At the r2SCAN meta-GGA level, MnB4 in Pnnm shows a largest local moment of 0.74 Bohr magnetons, a μ_0M_s of 0.00 T, a spin polarization ratio at the Fermi energy (absolute value) of 0.00 % and an energetic preference for ferromagnetism over the lowest-lying alternative ordering of -15 meV per magnetic atom.